Task: estimate the PET-OMat-S (machine-learned potential) result for Pd₃Cu (I4/mmm, no. 139) (remark: without LO-TO splitting).
Answer: highest optical phonon frequency at Γ 216 cm⁻¹

Q: What does PBEsol give for GaHf₂Sb₃ (P4̄m2, no. 115)?
A: The mean density of states in a window of roughly ±0.2 eV centred on E_F is 0.366 states/eV per atom, the orientationally averaged unscreened plasma frequency is 4.040 eV, the ω_p (basal plane) is 4.699 eV, the bulk resistivity × MFP, directional mean is 20.43 10⁻¹⁶ Ω m² and the basal-plane ρλ is 15.13 10⁻¹⁶ Ω m².

Task: estimate the PBEsol result for AlB2-type Zn₂Sc.
Answer: atomic volume 16.7 A^3/atom

Task: estimate the HSE06 result for GaCuNiRu (F4̄3m, no. 216).
Answer: lowest q = 0 optical phonon frequency ν_opt (minus sign if imaginary) 196.6 cm⁻¹

Task: estimate the PET-OMAD-S (machine-learned potential) result for Sn₅Se₃Te₂ (C2/m, no. 12).
Answer: ΔE_f -0.38 eV per atom

Task: estimate the PBEsol result for Al₄Co (I4/mmm, no. 139) (under +3.38% shear between [110] and [001]).
Answer: calculated band gap E_g 0.00 eV

Q: What does r²SCAN give for AlSc₃N₄ (Pm3̄m, no. 221) ([001] axis strained by -2.25%, remaining dimensions unchanged)?
A: The calculated direct gap E_g,dir is 0.679 eV.

Task: estimate the MACE-MPA-0 (machine-learned potential) result for Pb₂ZnMgAs₄ (I4̄, no. 82).
Answer: incompressibility 50 GPa

Task: estimate the rSCAN result for Ga₂Sc₆O (Fm3̄m, no. 225).
Answer: atomic volume 18.5 A^3/atom

Q: What does HSE06 give for La3As2Bi (P-3m1)?
A: The atomic volume is 31.7 A^3/atom.

Q: What does r²SCAN give for Al₂GaSbP₂ (Cm, no. 8)?
A: The calculated band gap E_g is 1.10 eV.

Task: estimate the PBEsol result for AlGaScN₃ (Imm2, no. 44).
Answer: conduction-band effective mass 0.48 mₑ

Q: What does PBEsol give for SnNi₅ (R32, no. 155)?
A: The incompressibility is 202 GPa.

Task: estimate the SG4 result for RuNb (Pmmn, no. 59).
Answer: calculated band gap E_g 0.00 eV

Task: estimate the r2SCAN+SOC result for PdAgSrGe₂ (I4̄m2, no. 119).
Answer: mean density of states in a window of roughly ±0.2 eV centred on E_F 0.440 states/eV per atom

Q: What does PBEsol give for Al₇InN₅AsP₂ (Pm, no. 6) (-2% [010] uniaxial strain)?
A: The calculated band gap E_g is 0.00 eV.

Q: What does HSE06 give for CaLaPdAu (F-43m) (remark: without LO-TO splitting)?
A: The highest optical phonon frequency at Γ is 177 cm⁻¹.

Q: What does HSE06 give for NiW3B4 (Cm) (+5.4% shear strain between [100] and [010]) (remark: without LO-TO splitting)?
A: The highest optical phonon frequency at Γ is 794 cm⁻¹.

Q: What does HSE06 give for Li2AgBiBr6 (R3) (on the lattice of Li2AgBiCl6)?
A: The calculated band gap E_g is 3.56 eV.

Q: What does r2SCAN+D3(BJ) give for H₂As₂ZrO₆ (P3̄, no. 147) (remark: doubtful)?
A: The lattice constant c is 5.600 Å.

Task: estimate the AM05 result for Cs2SF4Cl2 (I4/m).
Answer: atomic volume 28.7 A^3/atom

Q: What does PBEsol give for MoNaLiO₄ (I4̄, no. 82)?
A: The incompressibility is 30 GPa.

Task: estimate the PBEsol result for AuRbO₂ (C2/m, no. 12).
Answer: conduction-band effective mass 0.86 mₑ

Q: What does HSE06 give for SnLa₂Se₄ (C2/m, no. 12) (constrained to the Y₂SnSe₄ lattice)?
A: The calculated band gap E_g is 1.12 eV.

Task: estimate the LDA+SOC result for Hg₂Mg₂SSe₃ (P3m1, no. 156) (remark: without LO-TO splitting).
Answer: highest optical phonon frequency at Γ 351 cm⁻¹

Task: estimate the LAK result for KCsTeBr₄I₂ (I4̄m2, no. 119).
Answer: conduction-band effective mass 0.35 mₑ

Task: estimate the PBEsol result for W₅NbTa₂ (Pmm2, no. 25).
Answer: lowest q = 0 optical phonon frequency ν_opt (minus sign if imaginary) 96.37 cm⁻¹, EPC constant λ 0.509 and electron mean free path (EMFP) at room temperature 3.568 nm

Task: estimate the PET-OMat-S (machine-learned potential) result for L12 Au₃Ni (Pm3̄m, no. 221).
Answer: ΔE relative to P4/mmm 41.53 meV atom⁻¹

Task: estimate the r2SCAN+rVV10+SOC result for CaCuAl4Ge2 (R-3m) (on the lattice of CaAuAl4Ge2).
Answer: mean density of states in a window of roughly ±0.2 eV centred on E_F 0.203 states/eV per atom

Q: What does HSE06 give for orthorhombic BeSiN2 (Pna21) (+1.6% biaxial strain in the (001) plane)?
A: The calculated band gap E_g is 6.55 eV.

Task: estimate the PET-OMat-S (machine-learned potential) result for Ru₂Nb (Immm, no. 71).
Answer: Hill-averaged shear modulus G_H 96.48 GPa, isotropic Young's modulus in the Voigt–Reuss–Hill (VRH) scheme 254.1 GPa, Poisson's ratio (Voigt–Reuss–Hill average) 0.317, aggregate compressional wave velocity V_P 5.826 km/s, polycrystalline transverse sound velocity 3.017 km/s and Debye characteristic temperature from elastic data 404.1 K

Q: What does PET-MAD-S 1.6+D3(BJ) (machine-learned potential) give for K₂S₂O₅ (P2₁/m, no. 11) (ε_biax = -2.25% in the (001) plane, all other strains zero)?
A: The total energy per atom referenced to zero strain is 4.429 meV atom⁻¹ and the mean in-plane normal stress in the tension-positive convention is -1.992 GPa.